Computed values

* W(110) (clean surface), surface W atom (bonded to 10 W, and to Sn of the adsorbate; level with the adsorbate-free surface's top heavy atom) beside reacted Sn(NMe2)4 (split into C4H12N2Sn (on W) and 2 × C2H6N (on W)), adsorbate coverage of 0.88 per nm²: r2SCAN on r2SCAN+rVV10 geometries (remark: other products may be lower) atoms-in-molecules (AIM) charge on W in the ground state -0.04 e, final-state partial charge on W from Bader analysis, including the charge of the core hole -0.66 e
* W(110)/m-HfO2(010)/W(110) MIM structure with 5.6 added oxygen atoms per nm², W atom (bonded to 1 O at 2.04 Å and 10 W at 2.71 to 3.18 Å; bonded to the added O; 4.4 Å into the electrode from the electrode's outer plane) at interstitial O (3.5 Å into the electrode from the electrode's outer plane) in a stack: r2SCAN meta-GGA (remark: one small model of the interface) tungsten net charge from Bader partitioning of the ground-state density 0.28 e
* Si3N4(0001) (β phase, NH2: 6.0 nm⁻², NH: 6.0 nm⁻²), W atom (in C10H24N3W; bonded to 3 N, and to N of the surface) of the adsorbed product of the step N-H* + W(NtBu)2(NMe2)2 → N-W(NtBu)2(NMe2)* + HNMe2, adsorbate coverage of 0.67 per nm²: r2SCAN on r2SCAN+rVV10 geometries (remark: the product may have lower forms) atoms-in-molecules (AIM) charge on W in the ground state 2.43 e, final-state partial charge on W from Bader analysis, including the charge of the core hole 2.17 e, change in adsorbate Bader electron population from the ground state to the core-hole state (overestimates electron transfer) 0.31
* an extra W atom in amorphous W39Si23N38, relaxed from the largest voids, mean over sites: r2SCAN meta-GGA (remark: a learned potential made the glass) W Bader charge in the transition state for the lowest-barrier migration hop 0.86 e, atoms-in-molecules (AIM) volume of W at the saddle of the easiest diffusion jump 15.7 Å³, magnetic moment of W at the saddle point of the lowest-barrier hop 0.0 μ_B, closest-atom distance from W at the transition state of the lowest-barrier diffusion hop 2.01 Å